Computed values

1. tetragonal Gd₂CoAl₄Ge₂ in I4/mmm, No. 139: r2SCAN meta-GGA average vacancy-set energy 1.88 eV
2. Pb2SeS in R-3m: r2SCAN+rVV10 ρ 7.91 g/cc, E_hull (compound itself excluded from the hull) 4 meV atom⁻¹, cohesive energy 3.66 eV atom⁻¹